alpha-quartz silicon dioxide (space group P3$_{2}$21), Ge–C defect pair (Ge$_{Si}$–C$_{O}$), charge 0, spin 1, about C1 symmetry, nucleus: C with 1 Si at 1.79 Å and 1 Ge at 1.85 Å, part of the defect and with the most spin by DD-PBE0 on HSE06 geometries -> ¹³C isotropic hyperfine parameter a$_{iso}$ 146 MHz, axial component b of the carbon-13 hyperfine tensor (A∥ = a + 2b) -37.1 MHz, atomic spin population (Voronoi partitioning) 1.750 electrons
3C-silicon carbide, B atom occupying a Si lattice site, 3C polytype, charge 0, spin 1/2, about C3v symmetry, nucleus: C with 3 Si at 1.86 Å, with the most spin by DD-PBE0 on HSE06 geometries -> ¹³C isotropic hyperfine parameter a$_{iso}$ 73.6 MHz, axial component b of the carbon-13 hyperfine tensor (A∥ = a + 2b) 50.5 MHz, atomic spin population (Voronoi partitioning) 0.559 electrons
zinc-blende boron nitride, C atom occupying a N lattice site, charge 0, spin 1/2, about C3v symmetry, nucleus: C with 4 B at 1.56 to 1.74 Å, part of the defect and with the most spin by HSE -> ¹³C isotropic hyperfine parameter a$_{iso}$ 12.7 MHz, axial component b of the carbon-13 hyperfine tensor (A∥ = a + 2b) 43.7 MHz, atomic spin population (Voronoi partitioning) 0.378 electrons, PAW-sphere s spin population of the atom 0.010 electrons, atomic p spin population ρ$_{p}$ (PAW sphere) 0.243 electrons
β-silicon nitride, P–C defect pair (P$_{Si}$–C$_{N}$), charge -1, spin 1/2, on the N site with 3 Si at a mean 1.74 Å, about Cs symmetry, nucleus: C with 1 P at 1.71 Å and 2 Si at 1.78 Å, part of the defect, 1.71 Å from the atom with the most spin by PBEsol on HSE06 geometries (remark: this charge is never the stable one) -> ¹³C isotropic hyperfine parameter a$_{iso}$ -4.23 MHz, axial component b of the carbon-13 hyperfine tensor (A∥ = a + 2b) 2.19 MHz, atomic spin population (Voronoi partitioning) 0.025 electrons